Calculated properties

Crystal	Space group	System	Theory	Remark	Formation energy E_f [eV]
Pb2SSe	R-3m	neutral Se vacancy, 28-atom cell, from the pure elements	PET-OMAD-S (machine-learned potential)	-	2.24
Ge2Si3	R3m	neutral Si-on-Ge antisite (site 1 of 4), 40-atom cell, Ge-rich	r²SCAN	doubtful: it includes the strain energy of another functional's geometry	-0.05
Fe6Co5Ni	Pmmm	neutral Co vacancy (site 2 of 3), 24-atom cell, from the pure elements	GGA-PBE	-	1.49
Ga6P2As3Sb	P3m1	neutral As-on-P antisite (site 1 of 2), 36-atom cell, from the pure elements	MACE-MPA-0 (machine-learned potential)	-	0.03